Al<sub>4</sub>As<sub>3</sub>Bi [P3m1, No. 156] was studied in GGA-PBEsol, where its V/N equals 24.9 Å³/atom.
NbTa<sub>2</sub>N<sub>3</sub> [Cm, No. 8] was studied in GGA-PBE, where its V/N equals 10.9 Å³/atom.